DFT results

Li4UO5 (I4/m), (001) in-plane biaxial strain of +1.5% by PBEsol -> minimum optical phonon frequency ω_min at the Γ point (imaginary modes negative) 151.7 cm^-1, orientationally averaged electronic relative permittivity ε_r,∞ 4.277, orientationally averaged refractive index in the long-wavelength limit 2.068, birefringence Δn (n_e − n_o) 0.077
Pb3Cd3S2Se4 (P-3m1) by PET-OMat-S (machine-learned potential) -> minimum optical phonon frequency ω_min at the Γ point (imaginary modes negative) -32.61 cm^-1